When WOCl4 on tetragonal WSi2(112), Si-terminated, precovered with CH3 (4.8 nm⁻²) (1.24 nm² surface supercell) is calculated with rev-vdW-DF2 (remark: includes a transfer of charge that depends on the cell, and is probably overstated), the W-Cl bond length within the adsorbate is 2.32 Å and the W-O bond length within the adsorbate is 1.70 Å.